* B2 NiMn: rSCAN net magnetic moment 2.37 μB/atom
* B2 CoFe, (111) plane strained biaxially by -3%: PBEsol net magnetic moment 2.21 μB/atom; vs lab value: unstrained CoFe (Pm-3m): saturation moment per atom 2.42 μB (ordered alloy)
* SrCu3O4 (No. 65), under uniaxial strain of -1% in the [010] direction: HSE06 (remark: doubtful) net magnetic moment 0.12 μB/atom
* L12 MnNi3 (No. 221), under uniaxial strain of -2% in the [001] direction: r²SCAN+SOC net magnetic moment 1.38 μB/atom; vs lab value: unstrained MnNi3 (Cu3Au(L1_2) type, ordered, Pm-3m): saturation moment per atom 1.1 μB (extrapolated to 0 K, highest reported value)
* HfMnAu4 (P4/mmm): vdW-DF net magnetic moment 0.67 μB/atom
* CaRhPtO6 (No. 149): PBEsol net magnetic moment 0.31 μB/atom
* Ti3Mn2Fe (P4/mmm): optB88-vdW+SOC net magnetic moment 0.15 μB/atom
* GdPd2In (No. 71): r2SCAN net magnetic moment 1.83 μB/atom
* MnPd2PtO6 (No. 65): r2SCAN net magnetic moment 0.47 μB/atom
* W2Ru2GeSi7 (No. 99): r²SCAN+D3(BJ)-ATM net magnetic moment 0.03 μB/atom
* V3S2Se3Te (Cm): r²SCAN+D3(BJ) net magnetic moment 0.33 μB/atom
* NiSiP (No. 216), at the lattice parameters of NiAlP: r²SCAN+rVV10 net magnetic moment 0.00 μB/atom
* CrGaNbVO8 (No. 8): PBEsol+SOC net magnetic moment 0.25 μB/atom
* TaFeCoSi (F-43m): rVV10 net magnetic moment 0.50 μB/atom
* CaCuF6 (No. 148), (0001) plane strained biaxially by -1.6%: HSE06 net magnetic moment 0.12 μB/atom
* Fe3GaGe2 (No. 65): HISS net magnetic moment 1.30 μB/atom
* ZrIrPtNi (No. 47): r²SCAN+rVV10 net magnetic moment 0.15 μB/atom
* CaFe2Si2 (No. 69): rVV10 net magnetic moment 0.32 μB/atom
* TaCo2Al2 (No. 69): HSE06 net magnetic moment 0.66 μB/atom
* HfVF6 (No. 225): PBEsol+SOC net magnetic moment 0.37 μB/atom
* L12 CrPd3, strained +6.75% in shear between [110] and [001]: PBEsol (remark: not the ground state) net magnetic moment 0.62 μB/atom
* Rh2Cu3 (I4/mmm), at 8 GPa: PBEsol (remark: doubtful) net magnetic moment 0.11 μB/atom
* AlB2-type CrB2, (11-20) plane strained biaxially by +2.25%: PBEsol net magnetic moment 0.28 μB/atom
* Sr2FeO2Cl2 (No. 139): r2SCAN net magnetic moment 0.54 μB/atom
* MnCo4Pd (No. 10): PBEsol net magnetic moment 1.68 μB/atom
* LiCo2GaS4 (No. 121): HSE06 net magnetic moment 0.00 μB/atom
* CaZnVO4 (No. 74): r2SCAN net magnetic moment 0.14 μB/atom
* wolframite NiWO4, (001) plane strained biaxially by +2%: PBEsol+U (remark: not the ground state) net magnetic moment 0.33 μB/atom
* Co8Sn (I4/mmm): LDA net magnetic moment 1.25 μB/atom
* NbV2S6 (No. 148): rVV10+SOC net magnetic moment 0.19 μB/atom
* L10 NiPt (P4/mmm): r²SCAN+SOC net magnetic moment 0.60 μB/atom; vs lab value: NiPt (disordered, Fm-3m): saturation moment per atom 0.25 μB (disordered, vibrating sample magnetometer)
* L12 Mn3Ge (Pm-3m), +2% biaxial strain in the (001) plane: PBEsol net magnetic moment 1.26 μB/atom; vs lab value: unstrained Mn3Ge (D0_22, I4/mmm): saturation moment per atom 0.23 μB (298 K, composition Mn3.4Ge)